According to r²SCAN+rVV10, thortveitite-type In2Ge2O7 (C2/m, No. 12) (remark: without LO-TO splitting) has a top optical phonon of 1025 cm⁻¹.
At the Stillinger-Weber (force field) level, Zn3SeTe2 (P3m1) (remark: without LO-TO splitting) shows a top optical phonon of 315 cm⁻¹.
According to SevenNet-l3i5 (machine-learned potential), Fe3SSe2 (P-3m1, No. 164) (remark: without LO-TO splitting) has a top optical phonon of 260 cm⁻¹.
According to MACE-MPA-0 (machine-learned potential), Sn2NiCuAg4 (Pm, No. 6) (remark: without LO-TO splitting) has a top optical phonon of 167 cm⁻¹.
At the GGA-PBEsol level, Hg2TeS (P-4m2, No. 115) (fixed Cd2TeS cell) (remark: without LO-TO splitting) shows a top optical phonon of 225 cm⁻¹.
According to PET-MAD-S 1.6 (machine-learned potential), ZrTaNb2N4 (P-6m2) (remark: without LO-TO splitting) has a top optical phonon of 682 cm⁻¹.
According to CHGNet 0.3.0 (machine-learned potential), α-CsPbI3 (Pm-3m) (remark: without LO-TO splitting) has a top optical phonon of 77 cm⁻¹.
According to MACE-MPA-0 (machine-learned potential), SnVGe2 (P-4m2) (remark: without LO-TO splitting) has a top optical phonon of 259 cm⁻¹.
At the r²SCAN level, HfSiC2 (P63mc, No. 186) ((10-10) plane strained biaxially by +1%) (remark: without LO-TO splitting) shows a top optical phonon of 842 cm⁻¹.
At the PET-OMat-S (machine-learned potential) level, FeMnCaP2 (I-4m2, No. 119) (remark: without LO-TO splitting) shows a top optical phonon of 423 cm⁻¹.
At the GGA-PBEsol level, Cd2AsCl (R3m) (remark: without LO-TO splitting) shows a top optical phonon of 225 cm⁻¹.
According to r²SCAN+D4, AgHF2 (R-3m) (remark: without LO-TO splitting) has a top optical phonon of 1469 cm⁻¹.